First-principles data

r²SCAN+rVV10 predicts that the reaction O-H* + SiCl4 → O-SiCl3* + HCl (first ligand exchange) on hydroxylated w-ZnO(0001) with 5.6 bridging OH nm⁻² (1.08 nm² supercell) (remark: the polar slab has an unscreened field) has a ZPE correction to the pre-reaction adsorption energy of 0.06 eV. r²SCAN+rVV10 predicts that the ligand transfer F* + GaCl3 → Cl* + GaFCl2, which hands Cl to a top Al atom (originally bonded to 4 F and 2 O) on glassy AlOF (1.39 nm² surface cell) (remark: one site of one small amorphous model; the starting site has a lower form) has a ZPE correction to the adsorption energy before reaction of 0.03 eV and a difference in zero-point vibrational energy between the separated products and the separated reactants of -0.01 eV. r²SCAN+rVV10 gives the ligand transfer F* + BCl3 → Cl* + BFCl2, which hands Cl to a top Hf atom (originally bonded to 6 F; already with 1 Cl in place of as many F) on (100) facet of HfF4 (1.52 nm² surface cell) a ZPE correction to the adsorption energy before reaction of 0.03 eV and a difference in zero-point vibrational energy between the separated products and the separated reactants of 0.02 eV. r²SCAN+rVV10 gives the ligand transfer F* + Ga(NMe2)3 → NMe2* + GaF(NMe2)2, which hands NMe2 to a top In atom (originally bonded to 6 F) on (01-12) facet of InF3 (1.17 nm² surface cell) a ZPE correction to the adsorption energy before reaction of -0.01 eV. r²SCAN+rVV10 predicts that the etch step HCl(g) → Cl (on 1 Hf) + H (on 1 O), with the surface's Hf-F and Hf-F formed, and O-Hf and Hf-F parted (HCl splitting its H-Cl bond, starting over Hf and O) on fluorinated monoclinic HfO2(-111), with 18.3 F per nm² (1.31 nm² cell) (remark: the surface is metastable, as it has a lower form) has a ZPE correction to the adsorption energy before reaction of 0.06 eV and a ΔZPE of reaction (separated reactants → product) of 0.14 eV. r²SCAN+rVV10 predicts that the reaction O-Ti(NMe2)3* + H2O → O-Ti(NMe2)2(OH)* + HNMe2 (co-reactant's ligand exchange; following O-H* + Ti(NMe2)4 → O-Ti(NMe2)3* + HNMe2; the grafted Ti is bonded to two O and one OH of the surface) on OH-terminated amorphous Ta2O5 (4.7 OH/nm²) (1.27 nm² surface cell) (remark: one patch of a glass that a learned potential made) has a ZPE correction to the adsorption energy of the unreacted adsorbed state of 0.11 eV. r²SCAN+rVV10 gives the reaction O-Cu(acac)* + H2O → O-Cu(OH)* + Hacac (co-reactant's ligand exchange; following O-H* + Cu(acac)2 → O-Cu(acac)* + Hacac; the grafted Cu is bonded to one O of the surface) on α-cristobalite SiO2(101) with 4.9 single Si-OH groups per nm² (1.63 nm² surface cell) a ZPE correction to the adsorption energy of the unreacted adsorbed state of 0.13 eV and a zero-point vibrational contribution to the energy of reaction, from isolated reactants to isolated products of 0.08 eV. r²SCAN+rVV10 predicts that the etch step (*Si)2(*SiH)SnH + HCl(g) → (*Si)(*SiH)SnHCl + *SiH (HCl breaking the Sn-Si back bond; Sn in place of the reacting Si atom) on Si(100)-2×1 with the dangling bond of every dimer atom saturated by one H (1.18 nm² surface cell) has a zero-point energy correction to the adsorption energy prior to reaction of 0.03 eV and a ΔZPE of reaction, from isolated reactants to product of 0.05 eV. r²SCAN+rVV10 gives the etch step COF2(g) → COF (on 1 P) + F (on 1 Ga) (COF2 breaking its C-F bond) on adsorbate-free GaP(110) (1.25 nm² surface cell) (remark: the adsorbed state is a chemically bound adduct; the path starts from an adduct) a ZPE correction to the adsorption energy before reaction of 0.01 eV. r²SCAN+rVV10 gives the reaction GaEt3 → GaEt2* + Et* (dissociative adsorption) on clean (100) surface of TiN (1.16 nm² surface cell) a ZPE correction to the adsorption energy of the unreacted adsorbed state of 0.02 eV and a ΔZPE of reaction (separated reactants → product) of -0.03 eV. r²SCAN+rVV10 gives the etch step *Ga + *NH2 + HF(g) → *Ga-F + NH3(g) (HF turning NH2 into NH3; once the site has reacted with 1 HF) on GaN(10-10), with one NH2 on each top Ga and one H on each top N (0.99 nm² cell) a zero-point energy correction to the adsorption energy prior to reaction of 0.07 eV and a vibrational zero-point energy of the separated products relative to that of the separated reactants of -0.02 eV. r²SCAN+rVV10 gives the ligand transfer F* + ZrCl4 → Cl* + ZrFCl3, which hands Cl to a top Li atom (originally bonded to 5 F) on (100) facet of LiF (1.18 nm² surface cell) a ZPE correction to the adsorption energy before reaction of 0.01 eV and a difference in zero-point vibrational energy between the separated products and the separated reactants of 0.00 eV. r²SCAN+rVV10 predicts that the etch step CF4(g) → CF3 (on 1 O and 1 Ti) + F (on 1 Ti), with the surface's Ti-O parted (CF4 breaking its C-F bond) on clean anatase TiO2 (001) slab (1.28 nm² surface cell) (remark: the surface is metastable, as it has a lower form) has a ZPE correction to the adsorption energy before reaction of 0.02 eV and a ΔZPE of reaction (separated reactants → product) of 0.03 eV. r²SCAN+rVV10 predicts that the reaction O-H* + ZnEt2 → O-ZnEt* + C2H6 (first ligand exchange) on hydroxylated monoclinic ZrO2(-111), with 4.5 bridging OH per nm² (1.33 nm² cell) (remark: includes a rearrangement of the surface) has a ZPE correction to the pre-reaction adsorption energy of -0.02 eV. r²SCAN+rVV10 gives the ligand transfer Cl* + HBr → Br* + HCl, which hands Br to a top Ni atom (originally bonded to 5 Cl) on (10-14) facet of NiCl2 (1.44 nm² surface cell) a ZPE correction to the adsorption energy before reaction of 0.04 eV and a difference in zero-point vibrational energy between the separated products and the separated reactants of 0.01 eV.